Calculated properties

r²SCAN on HSE06 geometries run on monoclinic ZrO2, Ga_Zr, charge 0, spin 1/2, about C1 symmetry, nucleus: Zr with 7 O at 2.05 to 2.29 Å, 2.29 Å from the atom with the most spin (remark: a lower, rearranged state exists; the isotropic part lacks core polarization; in a test radical the isotropic part was over 25% off the all-electron value) finished: ⁹¹Zr anisotropic hyperfine coupling constant b (A∥ = a + 2b) = 0.59 MHz